[r²SCAN+rVV10] trigonal Ca₃Te₂S [P-3m1]: mh* (ab plane) = 0.49 m_e, hole effective mass along the c axis = 1.1 m_e
[r2SCAN meta-GGA] monoclinic Rb₂In₂SnO₆ [C2/m]: effective hole mass parallel to b = 1.8 m_e, mh* (8° from a) = 6.7 m_e, hole effective mass at 8° from the normal to the ab plane = 22 m_e
[r2SCAN meta-GGA] triclinic Ag₂Zn₂Mo₃O₁₂ [P1]: effective hole mass 4° away from the [101] direction = 5.9 m_e, effective hole mass 18° away from the [10−1] direction = 8.9 m_e
[r²SCAN+U] perovskite gadolinium chromite: hole effective mass along a = 3.8 m_e, hole effective mass along the c axis = 4.1 m_e, effective hole mass parallel to b = 4.3 m_e
[r2SCAN meta-GGA] rhombohedral Cs₂Th(BO₃)₂ [R-3m]: mh* (ab plane) = 2.1 m_e
[r²SCAN+rVV10] HoO(NO3) [Pcca]: hole effective mass along a = 1.6 m_e, hole effective mass along the c axis = 1.6 m_e
[r²SCAN+rVV10] orthorhombic Ba₂ZnSe₃ [Pnma]: hole effective mass along the c axis = 0.82 m_e, hole effective mass along a = 0.98 m_e, effective hole mass parallel to b = 2.2 m_e
[r2SCAN meta-GGA] monoclinic Cs₂TlPu₃O₁₂ [C2/m]: effective hole mass along a direction tilted 10° from the c axis = 2.2 m_e, effective hole mass parallel to b = 2.2 m_e, effective mass of holes at 10° to the bc-plane normal = 17 m_e
[r²SCAN+rVV10] tetragonal UOBr₄ [I4/m]: mh* (ab plane) = 2.5 m_e, hole effective mass along the c axis = 1.4 m_e
[r2SCAN meta-GGA] orthorhombic Sr₄RhNbO₈ [Cmmm]: hole effective mass along a = 1.3 m_e, hole effective mass along the c axis = 1.3 m_e, effective hole mass parallel to b = 48 m_e
[r²SCAN+rVV10] monoclinic EuCl₃·6H₂O [P2/c]: effective mass of holes at 13° to the bc-plane normal = 3.6 m_e, effective hole mass along a direction tilted 13° from the c axis = 44 m_e
[r²SCAN+rVV10] rhombohedral Si₂O₃Cl₂ [R-3]: mh* (ab plane) = 7.0 m_e, hole effective mass along the c axis = 7.6 m_e
[r²SCAN+rVV10] RbNiPaSe3 [Cmcm]: hole effective mass along a = 1.1 m_e, hole effective mass along the c axis = 9.8 m_e
[r2SCAN meta-GGA] K5CmO5 [C2/m]: effective hole mass parallel to b = 0.40 m_e
[r2SCAN meta-GGA] trigonal MgGeIrO₆ [P-31c]: mh* (ab plane) = 2.5 m_e, hole effective mass along the c axis = 6.1 m_e
[r²SCAN+rVV10] orthorhombic Ra₃USe₇ [Imm2]: hole effective mass along a = 1.4 m_e, effective hole mass parallel to b = 35 m_e, hole effective mass along the c axis = 48 m_e
[r2SCAN meta-GGA] monoclinic LaAsO₃ [P2₁/m]: mh* (23° from a) = 0.68 m_e, hole effective mass at 23° from the normal to the ab plane = 1.4 m_e, effective hole mass parallel to b = 9.6 m_e
[r²SCAN+U] triclinic PuVF₆ [P-1]: effective hole mass 14° away from the [11−1] direction = 36 m_e
[r²SCAN+rVV10] rhombohedral HgIn₂ZrBr₆ [R3]: mh* (ab plane) = 3.1 m_e, hole effective mass along the c axis = 3.5 m_e
[r²SCAN+rVV10] monoclinic C₈H₁₂N₁₂ [P2₁/c]: effective hole mass along a direction tilted 8° from the c axis = 46 m_e
[r²SCAN+rVV10] triclinic C₁₇H₂₁N [P-1]: hole effective mass mh* at 20° from [010] = 5.6 m_e, effective mass of holes at 21° to the bc-plane normal = 9.4 m_e
[r²SCAN+rVV10] monoclinic AsSCl [P2₁/c]: effective hole mass 21° away from the [101] direction = 0.90 m_e, effective hole mass 4° away from the [10−1] direction = 2.3 m_e, effective hole mass parallel to b = 4.4 m_e
[r²SCAN+U] rhombohedral La₂CdCoO₆ [R-3]: mh* (ab plane) = 3.9 m_e, hole effective mass along the c axis = 2.9 m_e
[r2SCAN meta-GGA] monoclinic HfSnF₆ [C2/m]: effective hole mass parallel to b = 0.87 m_e, hole effective mass along the c axis = 0.89 m_e, effective hole mass mh along the reciprocal axis a* = 0.96 m_e
[r2SCAN meta-GGA] monoclinic CdSiAsP [Cc]: effective mass of holes at 20° to the bc-plane normal = 0.17 m_e, effective hole mass parallel to b = 0.53 m_e, effective hole mass along a direction tilted 20° from the c axis = 0.75 m_e
[r²SCAN+rVV10] trigonal LiAgNpBr₆ [P-31c]: mh* (ab plane) = 7.0 m_e, hole effective mass along the c axis = 4.8 m_e
[r2SCAN meta-GGA] orthorhombic BaSr₂O₃ [Immm]: effective hole mass parallel to b = 0.33 m_e
[r2SCAN meta-GGA] tetragonal CsK₂CuO₂ [I4/mmm]: mh* (ab plane) = 5.6 m_e, hole effective mass along the c axis = 9.4 m_e
[r²SCAN+U] orthorhombic RbMgCrF₆ [Imma]: effective hole mass parallel to b = 4.2 m_e
[r²SCAN+rVV10] monoclinic Rb₃PrAc₂Se₆ [C2/m]: effective hole mass parallel to b = 1.0 m_e, effective hole mass 24° away from the [101] direction = 1.1 m_e, effective hole mass 18° away from the [10−1] direction = 3.2 m_e
[r²SCAN+rVV10] RbYMgBr6 [P-31c]: mh* (ab plane) = 4.2 m_e, hole effective mass along the c axis = 7.7 m_e
[r²SCAN+U] Rb3MoF7 [Cm]: effective hole mass 7° away from the [10−1] direction = 42 m_e